First-principles data

## tetragonal CeNpN2Te (space group #107)
r²SCAN results
formation energy: -1.7 eV per atom

## monoclinic Rb2TlCeCl6 (space group #14)
r2SCAN+U results
formation energy: -2.2 eV per atom